According to optB88-vdW//rev-vdW-DF2, NH₂ overlayer on Mo(321) (supercell area of 1.11 nm²) has an adsorbate formation energy averaged over the layer, 0.9 nm⁻², with chemical potentials set by NH₃(g) and H₂(g) of -1.75 eV, an adsorbate formation energy averaged over the layer, 3.6 nm⁻², with chemical potentials set by NH₃(g) and H₂(g) of -1.67 eV, an adsorbate formation energy averaged over the layer, 5.4 nm⁻², with chemical potentials set by NH₃(g) and H₂(g) of -1.52 eV, an adsorbate formation energy averaged over the layer, 7.2 nm⁻², with chemical potentials set by NH₃(g) and H₂(g) of -1.42 eV, an adsorbate formation energy averaged over the layer, 9.0 nm⁻², with chemical potentials set by NH₃(g) and H₂(g) of -1.29 eV and an adsorbate formation energy averaged over the layer, 10.8 nm⁻², with chemical potentials set by NH₃(g) and H₂(g) of -1.12 eV.